DFT results

crystal & symmetry & case & measured & functional & calculated smallest valence-to-conduction band gap at the same k-point [eV] \\
\hline
diniobium pentoxide & #59 & -2% biaxial strain in the (010) plane & unstrained Nb2O5 (orthorhombic, Pbam): band gap 3.5 eV & GGA-PBEsol & 2.636 \\
chalcopyrite copper thiogallate & #122 & - & band gap 2.54 eV (chalcopyrite, single crystal, 10 K, A-exciton series limit, E parallel c, exciton reflectivity spectra) & HSE06 & 2.176 \\